Computed values

crystal  system  theory  remark  segregation energy from the ninth atomic layer to the top atomic layer, with that site's Cl gone to the gas as ½ Cl2 (negative if favourable) [eV]
Cl-covered Si(001)-2×1  neutral N atom on Si's site, 2.36 nm² cell  RPBE//r²SCAN+rVV10  r2SCAN+rVV10 missed its lab check  -0.28